DFT results

Calculations on AlInPSb in P-4m2 with PET-OMAD-S (machine-learned potential) yield an elastic constant C44 of 34.51 GPa, a Poisson's ratio (Voigt–Reuss–Hill average) of 0.297, a calculated Vickers hardness (empirical relation) of 4.076 GPa, an isotropic aggregate VP of 4.537 km/s, a vt (polycrystal) of 2.438 km/s and a θD from the mean sound velocity of 270.4 K.
Measurements on InCuS2 (roquesite, I-42d) find a Debye temperature of 273 K (extrapolated to 0 K). Calculations on CuAu-ordered InCuS2 in P-4m2 with DFT (PBEsol) yield an elastic constant C44 of 35.64 GPa, a Poisson's ratio (Voigt–Reuss–Hill average) of 0.345, an isotropic aggregate VP of 4.801 km/s, a vt (polycrystal) of 2.335 km/s and a θD from the mean sound velocity of 284.2 K.